Computed values

Hf2ZrVSe8 (P2/m, #10) | HSEsol | largest single-site spin moment (m_max): 1.786 Bohr magnetons
Ga2AlAsSe3 (Cm, #8), (010) surface, 5.8 Å slab | DFT (LDA) (remark: doubtful: the cell's symmetry or starting geometry may have kept it from a lower structure) | VBM depth below vacuum: 4.85 eV
VPt3 (P63/mmc), (0001) surface, 4.5 Å film | DFT (PBEsol) | work function Φ: 5.54 eV
LaMo2Si2C (P4/mmm, #123) | DFT (r2SCAN) | lattice constant a: 4.236 angstrom | c-axis lattice parameter: 5.480 angstrom
La2Zr2O5Te2 (I4/mmm, #139), neutral V_{O} (2-fold site), 33-site supercell, all Δμ = 0 relative to the elemental phases | hybrid DFT (HSE06) (remark: doubtful: it includes the strain energy of another functional's geometry) | formation energy: 6.69 eV
SnGe3O8 (C2/m, #12), vanadium substitutional on germanium (site 2 of 2), 1 in every 9 substituted | DFT (PBEsol) | substitution energy E_sub: -1.86 eV
Sb2S3, freestanding sheet | DFT (PBEsol) | electron affinity: 4.07 eV
In2Ga2PSb3 (Amm2, #38) | hybrid DFT (HSE06) | calculated energy gap between occupied and unoccupied states: 0.033 eV